Computed values

homogeneous gas reaction Hf(CH3O)4 + O → Hf(CH3O)3(HCHO) + OH (abstraction by O)
functional: ωB97X-D3(BJ)
ΔS_rxn at 298 K and 1 bar: 60.0 J/(mol K)
zero-point energy difference (products minus reactants): -16.4 kJ mol⁻¹

ligand redistribution RhH(CO)4(g) + In(CH3)3(g) → Rh(CH3)(CO)4(g) + InH(CH3)2(g)
functional: ωB97X-D3(BJ)
ΔS_rxn at 298 K and 1 bar: -16.3 J/(mol K)
zero-point energy difference (products minus reactants): 0.3 kJ mol⁻¹

protolysis reaction HfCl4(g) + (CH3)2NNH2(g) → Hf(CH3N(CH3)NH)Cl3(g) + HCl(g)
functional: ωB97X-D3(BJ)
ΔS_rxn at 298 K and 1 bar: -22.7 J/(mol K)
zero-point energy difference (products minus reactants): -12.6 kJ mol⁻¹

ligand redistribution ReF6(g) + SiH2Cl2(g) → ReHF5(g) + SiHCl2F(g)
functional: ωB97X-D3(BJ)
ΔS_rxn at 298 K and 1 bar: 26.9 J/(mol K)
zero-point energy difference (products minus reactants): 3.6 kJ mol⁻¹